DFT results

pair of neutral Mn and Y atoms in vacuum, lowest state found, referenced to the free atoms
functional: scalar-relativistic PBE0
remark: not checked against measurements
interaction energy (0.25 Å apart): 10016.3 eV
interaction energy (0.3 Å apart): 6654.2 eV
interaction energy (0.35 Å apart): 4423.3 eV
interaction energy (0.4 Å apart): 3053.1 eV
interaction energy (0.45 Å apart): 2191.8 eV
interaction energy (0.5 Å apart): 1607.6 eV

dissociation of CHF2 into CHF and F in the gas phase
functional: PBE0-D3(BJ)//ωB97X-D3(BJ)
remark: not checked against measurements
bond dissociation energy at 0 K: 5.10 eV